{"formula": "low-density amorphous InGaZnO₄ (5.53 g/cm³)", "case": "Ga atom (bonded to 4 O; to 5 O without the defect; 2.24 Å from the defect) at an O vacancy (charge +2; the missing O was bonded to 2 Ga and 3 Zn; nearest metals Zn at 2.1 Å, Ga at 2.2 Å, Zn at 2.4 Å, Zn at 2.4 Å and Ga at 2.8 Å)", "xc": "HSE06 on r2SCAN geometries", "remark": "such values missed their lab check; a learned potential made the glass; includes a lasting rearrangement of the glass", "quadrupole coupling C_Q of ⁷¹Ga [MHz]": -18.1}